DFT results

- interstitial H atom close to the interface of amorphous HfO2 with single-layer MoS2, within amorphous HfO2, 5.4 Å off interface 2, attached to 1 O in charge state q = +1, to 3 Hf in charge state q = -1: TASK (remark: one site in one model; shallow levels aren't counted) stable charge state across the band gap of monolayer MoS2 1 e
- O dangling bond (backed by two Al) with F in place of the O near the interface of amorphous Al2O3 on monolayer MoS2, 2.0 angstroms inside the Al2O3 (amorphous) from interface 2: HSE06+D3(BJ) (remark: one site in one model; shallow levels aren't counted) stable charge state across the band gap of monolayer MoS2 0.00 e